Task: estimate the transition-state theory with Eckart tunneling on PW6B95-D3(BJ)//ωB97X-D3(BJ) result for the formation of RhH(O)(CO)3 and N2 from RhH(CO)3 and N2O by gas-phase O-atom transfer (remark: the same calculation in ωB97M-V missed its lab check on rates; part of the path wasn't followed, so the barrier may be higher; a far lower saddle may exist).
Answer: log10 of the high-pressure-limit rate constant (cm³ molecule⁻¹ s⁻¹) at 100 °C -40.6, log10 of the high-pressure-limit rate constant (cm³ molecule⁻¹ s⁻¹) at 200 °C -34.6, log10 of the high-pressure-limit rate constant (cm³ molecule⁻¹ s⁻¹) at 300 °C -30.7 and log10 of the high-pressure-limit rate constant (cm³ molecule⁻¹ s⁻¹) at 400 °C -28.0

Task: estimate the transition-state theory with Eckart tunneling on r2SCAN-D4//ωB97X-D3(BJ) result for the gas-phase silylation RhCl(PF3)2 + SiH2Cl2 → Rh(SiHCl2)(PF3)2 + HCl (remark: not checked against measurements; overstated, as the saddle lies below the reactants).
Answer: log10 of the high-pressure-limit rate constant (cm³ molecule⁻¹ s⁻¹) at 100 °C -12.5 and log10 of the high-pressure-limit rate constant (cm³ molecule⁻¹ s⁻¹) at 200 °C -13.0

Task: estimate the transition-state theory with Eckart tunneling on ωB97M-V//ωB97X-D3(BJ) result for the gas-phase ligand exchange GeH3Cl + BH3 → GeH4 + BH2Cl (remark: not checked against measurements).
Answer: log10 of the high-pressure-limit rate constant (cm³ molecule⁻¹ s⁻¹) at 100 °C -19.0, log10 of the high-pressure-limit rate constant (cm³ molecule⁻¹ s⁻¹) at 200 °C -17.6, log10 of the high-pressure-limit rate constant (cm³ molecule⁻¹ s⁻¹) at 300 °C -16.7 and log10 of the high-pressure-limit rate constant (cm³ molecule⁻¹ s⁻¹) at 400 °C -16.1

Q: What does transition-state theory with Eckart tunneling on PBE0-D3(BJ)//ωB97X-D3(BJ) give for the gas-phase reaction of Al(N(CH3)2)3 with N2H4 to form Al(N(CH3)2)2(NH2NH) and HN(CH3)2 (remark: the same calculation in ωB97M-V missed its lab check on rates; a lower saddle may exist; overstated, as the saddle lies below the reactants)?
A: The log10 of the high-pressure-limit rate constant (cm³ molecule⁻¹ s⁻¹) at 100 °C is -10.0, the log10 of the high-pressure-limit rate constant (cm³ molecule⁻¹ s⁻¹) at 200 °C is -10.7, the log10 of the high-pressure-limit rate constant (cm³ molecule⁻¹ s⁻¹) at 300 °C is -11.3 and the log10 of the high-pressure-limit rate constant (cm³ molecule⁻¹ s⁻¹) at 400 °C is -11.6.

Task: estimate the transition-state theory with Eckart tunneling on PW6B95-D3(BJ)//ωB97X-D3(BJ) result for the reaction of TiCl4 with PH3 to form Ti(PH2)Cl3 and HCl in the gas phase (remark: the same calculation in ωB97M-V missed its lab check on rates).
Answer: log10 of the high-pressure-limit rate constant (cm³ molecule⁻¹ s⁻¹) at 100 °C -33.5, log10 of the high-pressure-limit rate constant (cm³ molecule⁻¹ s⁻¹) at 200 °C -29.1, log10 of the high-pressure-limit rate constant (cm³ molecule⁻¹ s⁻¹) at 300 °C -26.1 and log10 of the high-pressure-limit rate constant (cm³ molecule⁻¹ s⁻¹) at 400 °C -24.0

Q: What does transition-state theory with Eckart tunneling on ωB97M-V//ωB97X-D3(BJ) give for the gas-phase protolysis SiCl3F + HCl → SiCl4 + HF (remark: this method missed its lab check on rates)?
A: The log10 of the high-pressure-limit rate constant (cm³ molecule⁻¹ s⁻¹) at 100 °C is -37.6, the log10 of the high-pressure-limit rate constant (cm³ molecule⁻¹ s⁻¹) at 200 °C is -32.4, the log10 of the high-pressure-limit rate constant (cm³ molecule⁻¹ s⁻¹) at 300 °C is -29.0 and the log10 of the high-pressure-limit rate constant (cm³ molecule⁻¹ s⁻¹) at 400 °C is -26.6.

Task: estimate the transition-state theory with Eckart tunneling on CCSD(T)//ωB97X-D3(BJ) result for gas-phase HF activation by PtCl2(CO) through oxidative addition to yield PtHCl2F(CO) (remark: the same calculation in ωB97M-V missed its lab check on rates; may be far slower at low pressure; its basis overbinds saddles with such heavy atoms, so the barrier is probably too low).
Answer: log10 of the high-pressure-limit rate constant (cm³ molecule⁻¹ s⁻¹) at 100 °C -29.3, log10 of the high-pressure-limit rate constant (cm³ molecule⁻¹ s⁻¹) at 200 °C -25.9, log10 of the high-pressure-limit rate constant (cm³ molecule⁻¹ s⁻¹) at 300 °C -23.6 and log10 of the high-pressure-limit rate constant (cm³ molecule⁻¹ s⁻¹) at 400 °C -21.9

Task: estimate the transition-state theory with Eckart tunneling on PBE0-D3(BJ)//ωB97X-D3(BJ) result for gas-phase ligand exchange between WBr5 and TiCl4 to form WBr4Cl and TiBrCl3 (remark: not checked against measurements; overstated, as the saddle lies below the reactants; strong spin-orbit coupling is left out).
Answer: log10 of the high-pressure-limit rate constant (cm³ molecule⁻¹ s⁻¹) at 100 °C -14.2, log10 of the high-pressure-limit rate constant (cm³ molecule⁻¹ s⁻¹) at 200 °C -14.5, log10 of the high-pressure-limit rate constant (cm³ molecule⁻¹ s⁻¹) at 300 °C -14.8 and log10 of the high-pressure-limit rate constant (cm³ molecule⁻¹ s⁻¹) at 400 °C -14.9